rev-vdW-DF2 predicts that Cl absorbed interstitially just beneath the CoAl(110) surface with Al/Co termination (1.5 Cl/nm², most stable site at a depth of 2.15–4.3 Å) (remark: magnetic, but relaxed without spin) has a lowest of the three vibrational frequencies of Cl (host atoms fixed) of 182 cm^-1, a middle of the three vibrational frequencies of Cl (host atoms fixed) of 339 cm^-1 and a frozen-host frequency of the hardest of the three vibrational modes of the chlorine atom of 428 cm^-1.